crystal	system	method	remark	computed doping-induced change in the separation of the host-like conduction and valence band edges [eV]
GaP (F-43m) with Se on 3.12% of the P sites (7.7×10²⁰ cm⁻³)	periodic array of neutral dopants, at the undoped r2SCAN lattice, no spin-orbit coupling	TASK on r2SCAN geometries	the same calculation in HSE06 missed its lab check	-0.019
ZnSe (F-43m) with 6.25% of the Se atoms replaced by Br (1.4×10²¹ cm⁻³)	periodic neutral impurities, r2SCAN lattice of the undoped host, spin-orbit coupling neglected	r²SCAN	the same calculation in HSE06 missed its lab check	-0.001
ZnTe (F-43m) with 6.25% of the Te atoms replaced by I (1.1×10²¹ cm⁻³)	ordered neutral dopants, r2SCAN+rVV10 lattice parameters of the pristine host, spin-orbit coupling neglected	HSE06 on r2SCAN geometries	this method missed its lab check	-0.014
AlAs (F-43m) at a substitutional Se doping level of 6.8×10²⁰ cm⁻³ (As-site dopant fraction x = 3.12%)	periodic neutral impurities, r2SCAN lattice of the undoped host, spin-orbit coupling neglected	TASK on r2SCAN geometries	the same calculation in HSE06 missed its lab check	-0.021
2H-MoTe2:O (P63/mmc, 6.25% Te-site substitution, [O] = 1.6×10²¹ cm⁻³)	bulk layered compound, periodic impurities in the neutral charge state, lattice vectors from r2SCAN+rVV10 before doping, SOC off	TASK on r2SCAN+rVV10 geometries	the same calculation in HSE06 missed its lab check; other states lie between the host-like edges	-0.250
InSb (F-43m) with Mg on 1.56% of the In sites (2.3×10²⁰ cm⁻³)	periodic array of neutral dopants, at the undoped r2SCAN+rVV10 lattice, no spin-orbit coupling	LAK on r2SCAN geometries	the same calculation in HSE06 missed its lab check	0.023
InSb (F-43m) at a substitutional Cd doping level of 4.5×10²⁰ cm⁻³ (In-site dopant fraction x = 3.12%)	ordered neutral dopants, r2SCAN+rVV10 lattice parameters of the pristine host, spin-orbit coupling neglected	TASK on r2SCAN geometries	the same calculation in HSE06 missed its lab check	0.007
InGaZnO4 (R3m) with B on 11.1% of the In sites (1.4×10²¹ cm⁻³)	crystal with Ga and Zn in separate layers, periodic array of neutral dopants, at the undoped r2SCAN lattice, site symmetry m, no spin-orbit coupling	r²SCAN	the same calculation in HSE06 missed its lab check; another form is close in energy, and other methods may prefer it	-0.049
Cl-doped MgZnO2 (Pmc2₁), 6.25% Cl_O, 2.6×10²¹ cm⁻³	ordered alloy, periodic array of neutral dopants, site beside 2 Mg and 2 Zn, at the undoped r2SCAN lattice, site symmetry m, no spin-orbit coupling	r²SCAN	the same calculation in HSE06 missed its lab check; another form is close in energy, and other methods may prefer it	0.150
yttrium-doped P6₃mc ZnO with 1.39% substitution on the zinc sublattice (5.9×10²⁰ dopant atoms/cm³)	periodic neutral impurities, r2SCAN lattice of the undoped host, spin-orbit coupling neglected	LAK on r2SCAN geometries	the same calculation in HSE06 missed its lab check	0.030
Hf_Sn-doped Zn2SnO4 (P4122) at 6.25% Sn-site occupancy, 7.7×10²⁰ cm⁻³	periodic neutral impurities, r2SCAN lattice of the undoped host, spin-orbit coupling neglected	LAK on r2SCAN geometries	the same calculation in HSE06 missed its lab check	0.076
GaP (F-43m) at a substitutional Zn doping level of 7.7×10²⁰ cm⁻³ (Ga-site dopant fraction x = 3.12%)	periodic neutral impurities, r2SCAN lattice of the undoped host, spin-orbit coupling neglected	HSE06 on r2SCAN geometries	this method missed its lab check	-0.048
3C-SiC:Pb (F-43m, [Pb] = 1.5×10²¹ cm⁻³, 3.12% of Si sites)	periodic neutral impurities, r2SCAN lattice of the undoped host, spin-orbit coupling neglected	LAK on r2SCAN geometries	the same calculation in HSE06 missed its lab check	-0.023
BP (F-43m) at a substitutional Be doping level of 6.7×10²⁰ cm⁻³ (B-site dopant fraction x = 1.56%)	periodic neutral impurities, r2SCAN lattice of the undoped host, spin-orbit coupling neglected	HSE06 on r2SCAN geometries	this method missed its lab check	-0.091
cubic SrTiO3 (Pm-3m) doped with Ge on 12.5% of the Ti sites (2.1×10²¹ cm⁻³)	periodic neutral impurities, r2SCAN lattice of the undoped host, spin-orbit coupling neglected	LAK on r2SCAN geometries	the same calculation in HSE06 missed its lab check	0.029
AlP (F-43m) at a substitutional Se doping level of 3.8×10²⁰ cm⁻³ (P-site dopant fraction x = 1.56%)	periodic neutral impurities, r2SCAN lattice of the undoped host, spin-orbit coupling neglected	TASK on r2SCAN geometries	the same calculation in HSE06 missed its lab check	-0.023